Calculated properties

Crystal  Space group  System  Functional  Calculated band gap [eV]  lab value
Cd₃MgSe₄  No. 8  -  revM11  6.33  -
V4InZnC2  P-6m2  -  WC  0.00  -
TiMoHfN₃  No. 164  -  HSEsol  0.00  -
Ag₃FrS₂  No. 164  -  LDA  1.94  -
Pb₂NaKBr₆  No. 146  uniaxial strain ∥ [11̄00]: +2.4%, transverse dimensions constant  HSE  3.48  -
InTiHf₃  No. 44  uniaxial strain ε = +1% along [100]  LDA  0.00  -
half-Heusler MgNaP  No. 216  -  rSCAN  2.10  -
hexagonal GST-147  No. 164  uniaxial strain ∥ [112̄0]: +1.5%, transverse dimensions constant  HSE  0.54  GeSb4Te7 (amorphous): optical gap 0.5 eV (film, optical transmission)